Calculated properties

Compound & Symmetry & Case & Functional & Remark & Substitution energy [eV] \\
\hline
Ca2Pt3CuGa4 & P-4m2 & Na substituting for Ca, 1 in 8 & DFT-r2SCAN & - & 1.51 \\
SrAg7Zn5 & C2 & Cd substituting for Zn (next to 6 Ag and 4 Zn), 1 in 10 & vdW-DF & doubtful: it includes the strain energy of another functional's geometry & 0.13 \\
Sc$_{5}$Al$_{3}$N$_{8}$ & P2/m & P atom occupying a N lattice site (site 2 of 4), 1-in-16 replacement & DFT-r2SCAN & - & 4.67 \\
Rh$_{6}$SnSb & Fm$\bar{3}$m & In atom occupying a Sn lattice site, 1-in-4 replacement & PET-OMat-S (machine-learned potential) & - & 0.57 \\
Hf3Co4Ge2Si2 & C2/m & Sc substituting for Hf (6-fold site), 1 in 9 & DFT-PBEsol & - & -0.27 \\
VCo$_{6}$Ge & P4/mmm & In atom occupying a Ge lattice site, 1-in-4 replacement & BEEF-vdW & doubtful: it includes the strain energy of another functional's geometry & 1.31 \\
Ca$_{4}$Cu & Pm$\bar{3}$m & Au atom occupying a Cu lattice site, 1-in-8 replacement & DFT-r2SCAN & - & -1.73 \\
TiAl3-type TaPd$_{3}$ & - & Y atom occupying a Pd lattice site (site 2 of 2), 1-in-27 replacement & DFT-PBEsol & - & 1.90 \\
y-yttrium disilicate & - & Cd atom occupying an Y lattice site, 1-in-8 replacement & vdW-DF2 & doubtful: it includes the strain energy of another functional's geometry & 8.97 \\
Ga$_{3}$Al$_{2}$BAs$_{6}$ & P3m1 & Hg atom occupying an Al lattice site (site 1 of 2), 1-in-6 replacement & PBEsol+D3 & doubtful: it includes the strain energy of another functional's geometry & 1.58 \\
β-B$_{3}$Si & - & Pt atom occupying a B lattice site (site 2 of 4), 1-in-24 replacement & DFT-PBEsol & - & 3.68 \\
alpha-Sn & Fd-3m & Pd substituting for Sn, 1 in 32 & DFT (LDA) & doubtful: it includes the strain energy of another functional's geometry & 0.65 \\
CrPd3Au2 & P2/m & Co substituting for Pd (next to 6 Au, 2 Cr and 4 Pd), 1 in 12 & PET-OMat-S (machine-learned potential) & - & 0.95 \\
TiSn$_{2}$Pt$_{2}$Se$_{10}$ & P3m1 & Sb atom occupying a Pt lattice site (site 1 of 2), 1-in-6 replacement & DFT-HSE06 & doubtful: it includes the strain energy of another functional's geometry & 1.22 \\
Bi$_{2}$Sb$_{4}$Se$_{3}$Te$_{6}$ & P3m1 & Ti atom occupying a Bi lattice site (next to 6 Te), 1-in-6 replacement & DFT (LDA) & doubtful: it includes the strain energy of another functional's geometry & -0.75 \\
Y$_{2}$Sn$_{3}$Sb & I4$_{1}$/amd & In atom occupying a Sn lattice site (12-fold site), 1-in-12 replacement & OFR2 & doubtful: it includes the strain energy of another functional's geometry & 0.38 \\